{"formula": "amorphous HfO2 with 6.7 OH per nm²", "case": "reaction O-H* + Hf(NMe2)4 → O-Hf(NMe2)3* + HNMe2 (Hf(NMe2)4 = tetrakis(dimethylamido)hafnium) at a full inhibitor layer of pyrrole (bound by pyrrole + OH* → C4H4N* + H2O; 3.3 per nm²), less one molecule per cell,, 1.19 nm² cell, gas at 10 Pa", "xc": "transition-state theory on r²SCAN+rVV10", "remark": "not checked against measurements; one patch of a glass that a learned potential made; the top may be a constrained point on the way into the layer; with estimated vibrations", "log10 of the net rate per site in s⁻¹, ignoring competing reactions (150 °C)": 4.0, "log10 of the net rate per site in s⁻¹, ignoring competing reactions (250 °C)": 2.5, "log10 of the net rate per site in s⁻¹, ignoring competing reactions (350 °C)": 1.1}